DFT results

Q: What does r²SCAN give for LaZrGa [P4/nmm]?
A: The states at the Fermi level is 0.95 per eV per atom.

Task: estimate the r²SCAN result for HfZr2Pd2 [P4/mbm].
Answer: states at the Fermi level 0.89 per eV per atom

Q: What does r²SCAN give for La2Cu5Al12 [R-3m]?
A: The states at the Fermi level is 0.39 per eV per atom.

Q: What does r²SCAN give for intermetallic NbNiCu [P6/mmm]?
A: The states at the Fermi level is 0.80 per eV per atom.

Task: estimate the r²SCAN result for Co2TiIn [Fm-3m].
Answer: states at the Fermi level 0.29 per eV per atom

Q: What does r²SCAN give for intermetallic Sc11Cu4In9 [Cmmm]?
A: The states at the Fermi level is 0.55 per eV per atom.

Task: estimate the r²SCAN result for intermetallic BaPd4Ag2 [I4/mmm].
Answer: states at the Fermi level 0.35 per eV per atom

Q: What does r²SCAN give for RuLaGeSi2 [I4mm]?
A: The states at the Fermi level is 0.38 per eV per atom.